Calculated properties

We ran HSE06 on a Mn–vacancy defect pair (Mn_Ga–Vac_Ga) in α-GaN (charge 0, spin 5/2, about Cs symmetry, nucleus: Ga with 4 N at 1.93 to 1.95 Å, 3.21 Å from the atom with the most spin, mean of 2 alike) (remark: may be spin-contaminated; the isotropic part lacks core polarization) and found that its isotropic ⁶⁹Ga hyperfine coupling a is 10.7 MHz and its axial ⁶⁹Ga hyperfine coupling b (A∥ = a + 2b) is 0.81 MHz.